Simulation summary

crystal	space group	case	method	density of states within about 0.4 eV of the Fermi energy [states/eV per atom]
Pd2TeSe3	Pc	-	r2SCAN+rVV10	0.568
tantalum tungsten nitride TaWN2	Pmm2	-	DFT-PBE	0.383
Ge3Si2C	Cm	-	optB86b-vdW	0.100
intermetallic Ti2NbAl9	C2/m	neutral titanium vacancy, supercell of 36 atoms	DFT-PBEsol	0.361